| compound | space group | method | volume per atom [A^3/atom] |
|---|---|---|---|
| SrCa2O3 | P-3m1 | r2SCAN+rVV10 | 14.7 |
| ordered In₀.₆Al₀.₄N | I4̄m2 | MS-PBEl | 13.6 |